r2SCAN meta-GGA gives GaAl2BP4 in Amm2 a V/N of 18 A^3/atom.
GGA-PBEsol predicts that ordered Cd0.25Hg0.75S0.75Te0.25 in Pmn21, #31 has a V/N of 27 A^3/atom.